Simulation summary

Compound  Symmetry  Functional  Cell volume per atom [Å³ per atom]
Mg3BeTe4  P-43m  SevenNet-l3i5+D3(BJ) (machine-learned potential)  30.2